First-principles data

When the reaction [C4H9S]* + Y(MeCp)3 → MeCp* + [C4H9S]Y(MeCp)2 (Y(MeCp)3 = tris(methylcyclopentadienyl)yttrium) at a full inhibitor layer of butanethiol (bound by BuSH + OH* → C4H9S* + H2O; 3.3 per nm²), less one molecule per cell, on non-crystalline HfO₂ with 6.7 surface OH groups per square nanometer (cell footprint 1.19 nm²) is calculated with HSE06-D3(BJ)//r2SCAN+rVV10 (remark: not checked against measurements; one patch of a glass that a learned potential made; the separated products may be too high), the reaction energy (from the separated reactants to the separated products) is 1.92 eV.

When dicarbonyl(cyclopentadienyl)cobalt adsorbed on a full inhibitor layer of bis(dimethylamino)dimethylsilane (bound by SiMe2(NMe2)2 + H* → SiC4H12N* + C2H7N; 2.1 per nm²) on non-crystalline SiO₂ with 4.1 surface OH groups per square nanometer (cell footprint 1.45 nm²) is calculated with rev-vdW-DF2//r2SCAN+rVV10 (remark: not checked against measurements; one patch of a glass that a learned potential made; the slab has a lower form), the molecular adsorption energy (negative if bound) is -0.60 eV.

We ran transition-state theory on r2SCAN+rVV10 on the reaction MoCl5 → MoCl4* + Cl* at a full inhibitor layer of ethanethiol (bound by EtSH → C2H5S* + ½ H2; 5.0 per nm²), less one molecule per cell, on pristine TiN(100) (1.78 nm² supercell, gas pressure 10 Pa) (remark: not checked against measurements; from a constrained structure, not a true saddle; with estimated vibrations) and found that its Arrhenius activation energy of the reaction from the adsorbed state (400 °C) is 0.77 eV, its log10 of the prefactor of the reaction from the adsorbed state in s⁻¹ (400 °C) is 13.2, its log10 of the rate constant of the reaction from the adsorbed state in s⁻¹ (400 °C) is 7.5, its log10 of the reverse rate constant in s⁻¹ (400 °C) is 9.3 and its log10 of the forward rate per site in s⁻¹, ignoring the reverse reaction (400 °C) is 4.1.

We ran rev-vdW-DF2//r2SCAN+rVV10 on the reaction MoF6 → MoF5* + F* at a full inhibitor layer of butanethiol (bound by BuSH → C4H9S* + ½ H2; 6.1 per nm²), less one molecule per cell, on W (110), bare (cell footprint 1.48 nm²) (remark: not checked against measurements; the inhibitors move aside, over an unknown barrier; the reference layer relaxed to a lower form) and found that its reaction energy (from the separated reactants to the adsorbed products) is -3.22 eV.

We ran transition-state theory on r2SCAN+rVV10 on bis(cyclopentadienyl)dimethylhafnium adsorbed on a full inhibitor layer of bis(dimethylamino)dimethylsilane (bound by SiMe2(NMe2)2 → SiC6H17N2* + ½ H2; 1.9 per nm²) on Ru (0001), bare (cell footprint 1.57 nm²) (remark: not checked against measurements; with estimated vibrations) and found that its Arrhenius activation energy of molecular desorption (250 °C) is 0.57 eV, its log10 of the prefactor of molecular desorption in s⁻¹ (250 °C) is 17.8, its log10 of the rate constant of molecular desorption in s⁻¹ (150 °C) is 11.0 and its log10 of the rate constant of molecular desorption in s⁻¹ (250 °C) is 12.3.